[binary-encounter-Bethe (BEB) theory on G0W0 levels//ωB97X-D3(BJ)] gaseous W(iPr)Cl5, name: pentachloro(isopropyl)tungsten (remark: not checked against measurements): peak total electron-impact ionization cross section = 31.5 Å², electron energy at the peak of the ionization cross section = 69 eV
[binary-encounter-Bethe (BEB) theory on G0W0 levels//ωB97X-D3(BJ)] gaseous PtMe, name: methylplatinum (remark: not checked against measurements): peak total electron-impact ionization cross section = 11.9 Å², electron energy at the peak of the ionization cross section = 68 eV
[binary-encounter-Bethe (BEB) theory on Hartree-Fock orbitals with an ωB97M-V threshold] gaseous CFClBr2, name: dibromochlorofluoromethane (remark: this method missed its lab check): peak total electron-impact ionization cross section = 12.6 Å²
[binary-encounter-Bethe (BEB) theory on G0W0 levels//ωB97X-D3(BJ)] gaseous B(SH)2, name: bis(sulfanyl)boron (remark: this method missed its lab check): peak total electron-impact ionization cross section = 10.5 Å²
[binary-encounter-Bethe (BEB) theory on G0W0 levels//ωB97X-D3(BJ)] gaseous Ir(OMe)3, name: trimethoxoiridium (remark: not checked against measurements): peak total electron-impact ionization cross section = 22.0 Å², electron energy at the peak of the ionization cross section = 78 eV
[binary-encounter-Bethe (BEB) theory on G0W0 levels//ωB97X-D3(BJ)] gaseous Se(OMe)2, name: dimethoxoselenium (remark: this method missed its lab check): peak total electron-impact ionization cross section = 13.7 Å²
[binary-encounter-Bethe (BEB) theory on G0W0 levels//ωB97X-D3(BJ)] gaseous Zn(SH)2, name: bis(sulfanyl)zinc (remark: this method missed its lab check): peak total electron-impact ionization cross section = 11.3 Å²
[binary-encounter-Bethe (BEB) theory on G0W0 levels//ωB97X-D3(BJ)] gaseous InMe(NMe2)2, name: bis(dimethylamido)(methyl)indium (remark: this method missed its lab check): peak total electron-impact ionization cross section = 25.7 Å²